Within r²SCAN+rVV10, dysprosium-doped Hf0.5Zr0.5O2, monoclinic P21/c polymorph, 12.5% cation-site substitution, 3.12% of O sites vacant as compensation (0 GPa, Hf14Zr14Dy4O62 quasirandom supercell, single configuration) is found to have a mean Born effective charge of Dy of 3.95 e, a mean Born effective charge of Hf of 5.12 e, a mean Born effective charge of Zr of 5.19 e and a mean Born effective charge of O of -2.58 e.

Within r²SCAN+rVV10, monoclinic (P21/c) HfO2 with Dy on 12.5% of the cation sites and compensating vacancies on 3.12% of the O sites (stress-free, one quasi-random Hf28Dy4O62 cell) is found to have a mean Born effective charge of Dy of 3.92 e, a mean Born effective charge of Hf of 5.07 e and a mean Born effective charge of O of -2.54 e.